gaseous Ga(thd) (thd: 2,2,6,6-tetramethyl-3,5-heptanedionato) was studied in PBE0-D3(BJ), where its Ga-O internuclear separation (center-ligand) equals 2.022 Å, its IAO atomic charge at the Ga centre equals 0.41 e and its Q_Bader of the central Ga equals 0.73 e. An O atom (bonded to H and O; donating an H bond to O) of intact adsorbed H2O2 on dried amorphous SiO2, with strained, exposed Si and 1.4 free OH per nm² (coverage 0.69 per nm²) was studied in r2SCAN on r2SCAN+rVV10 geometries (remark: one small patch, and a learned potential made the glass; the surface is metastable, as it has a lower form), where its net Bader charge of the oxygen atom in the ground state equals -0.59 e. A C atom (in CH3; bonded to 3 H, and to Al of the surface) of reacted AlMe3 (split into C2H6Al (on Al and O) and CH3 (on Al)) on bare amorphous Al2O3 (coverage 0.90 per nm²) was studied in r2SCAN+rVV10 (remark: one small patch, and a learned potential made the glass; other products may be lower), where its C-H bond length (min) equals 1.09 Å, its maximum bond distance r_max(C–H) equals 1.10 Å, its carbon–aluminum bond distance to the surface equals 1.99 Å and its vertical position with respect to the top non-H surface atom prior to adsorption equals 0.5 Å. H_i defect in amorphous In-Ga-Zn oxide, cation ratio In:Ga:Zn = 3:1:1 (sample #5, 168 atoms) was studied in HSE06 (relaxed in HSE06) + transition-state theory with r2SCAN prefactors (remark: a learned potential made the glass; the activation energy is too high, to judge by measurements), where its activation energy of the defect's diffusivity at charge +1, 100 to 400 °C equals 1.31 eV and its log10 of the diffusion prefactor in cm²/s (charge +1, 100 to 400 °C) equals -0.6. an Ti(0001) substrate with a pseudomorphic V coating was studied in rev-vdW-DF2 (remark: the same calculation in r2SCAN+rVV10 missed its lab check on wetting; the slab's magnetism may be an artefact; a layer relaxed to another structure in this method), where its differential formation energy per atom of monolayer 1, unstrained bulk metal reference (wetting if negative) equals 0.56 eV, its formation energy per atom of monolayer 2 relative to the unstrained bulk metal equals -0.08 eV, its formation energy per atom of monolayer 3 relative to the unstrained bulk metal equals 0.31 eV, its first-monolayer wetting energy per unit area relative to the bulk metal (negative = wetting) equals 1.21 J/m² and its energy of the substrate-capped first monolayer relative to the uncapped overlayer, per film atom equals -0.28 eV. Within RPBE on rescaled r2SCAN geometries, diffusion of interstitial I in Al2Cu (I4/mcm) (I kicks out Al and takes its lattice site en route) (remark: not checked against measurements; the small cell strains the interstitial, raising its energy; the small cell strains the saddle, raising its energy; the whole cell distorts at a saddle, so it may depend much on the cell's size) is found to have an E_m (3D diffusion, without ZPE) of 1.21 eV and a 3D diffusion barrier with r2SCAN zero-point correction of 1.20 eV. Sn on Ta's site in B-Ta2O5 (C2/c) was studied in r²SCAN, where its no. of unpaired electrons for defect charge 0 equals 1, its no. of unpaired electrons for defect charge -1 equals 0.0 and its m_loc(Sn), q = 0, PAW-sphere projection equals -0.01 μB. Within HSE06 on r2SCAN geometries, an O atom (bonded to 2 In and 2 Zn; 2.88 Å from the defect) at interstitial H (charge -1; as H on metal; nearest metals In at 1.9 Å, Zn at 1.9 Å, Zn at 2.5 Å, In at 3.2 Å and In at 3.3 Å) in amorphous InGaZnO4 (cooled at 3 K/ps) (remark: such values missed their lab check; a learned potential made the glass; usually not the lowest form at this charge; includes a lasting rearrangement of the glass) is found to have a ¹⁷O quadrupolar coupling constant C_Q of 3.65 MHz. Within LDA on r2SCAN geometries, the extrinsic stacking fault (ESF) on (111) in CSi (F-43m) (remark: not checked against measurements) is found to have a planar fault energy of -21.9 mJ/m². Within rev-vdW-DF2, solid In(iPr-guan)2(NMe2) (molecular crystal, SG P21/c, 4 f.u./primitive cell, hypothetical packing modeled on the Ga analog) is found to have a dens. of 1.278 g/cc and a unit cell dimension along the unique axis of 16.357 Å. the third transition state in the aqueous cleavage of the Ge-Si bond of GeH(OH)2-SiH3 (a cluster model of SiGe) by F⁻ (3 further explicit waters, etchant at 1 mol/L, associative path; at this point: H transfer) was studied in ωB97M-V/SMD//B3LYP-D4, where its partial charge on the central Ge from IAO population analysis equals 1.51 e and its leaving Si atom charge (IAO) equals -0.04 e. Within r2SCAN+rVV10, C_i (intralayer) in free-standing monolayer 2H-WS2 (remark: the same atoms are lower as another defect; not checked against measurements) is found to have a binding energy of the free neutral atom to the sheet (positive if bound) of 2.67 eV.